Computed values

Cu(acac)2-based thermal ALD of copper on copper (111) with NH3 as the reactant gas, doses: 10 Pa for 2 s then 100 Pa for 10 s, with 5 s purges, acac: acetylacetonate; a mean-field microkinetic model on rev-vdW-DF2 (worse than guessing on published processes) (remark: this model missed its lab check; the precursor already loosens a ligand as it lands; the model has no sink for the precursor's carbon, so any that stays limits growth; no growth of Cu, with solid C favoured; that may be false, as this functional puts deposition too far uphill); net areal density of Cu atoms added per cycle at 300 °C: 0.066 atoms/nm²